ZnGaInO₄ (P2/m), Sn_Ga–V_Ga pair, Ga and Zn ordered in rows, charge -1, spin 1/2, about C1 symmetry, nucleus: In with 6 O at 2.09 to 2.25 Å, 4.81 Å from the atom with the most spin by HSE06 (remark: this charge is never the stable one; the isotropic part lacks core polarization) → principal ¹¹⁵In hyperfine value (smallest in size) -12.6 MHz, principal ¹¹⁵In hyperfine value (middle in size) -13.9 MHz, principal ¹¹⁵In hyperfine value (largest in size) -14.0 MHz